First-principles data

crystal & case & functional & remark & lower limit of log10 of the uptake rate on bare Si over that on dried SiO2 (400 °C) & lower limit of log10 of the uptake rate on bare Si over that on dried SiO2 (500 °C) & lower limit of log10 of the uptake rate on bare Si over that on dried SiO2 (600 °C) & upper limit of log10 of the uptake rate on bare Si over that on dried SiO2 (400 °C) & upper limit of log10 of the uptake rate on bare Si over that on dried SiO2 (500 °C) & upper limit of log10 of the uptake rate on bare Si over that on dried SiO2 (600 °C) \\
\hline
bare Si(100), with buckled dimers (p(2×2)) versus dried amorphous SiO2, with strained, exposed Si and 1.4 free OH per nm² & initial uptake of B2H6 with no inhibitor, precursor gas at 10 Pa & transition-state theory on optB88-vdW//r2SCAN+rVV10 (no better than guessing on published processes) & r2SCAN+rVV10 missed its lab check on sticking probabilities; first steps on ideal surfaces, not a film's selectivity; one patch of a glass that a learned potential made; the limits are for a further step that takes 1 s or no time; the slab has a lower form; this approach missed its lab check on selectivity; uptake on bare Si may be too low & 1.5 & -1.0 & -2.3 & 4.2 & 5.3 & 5.4 \\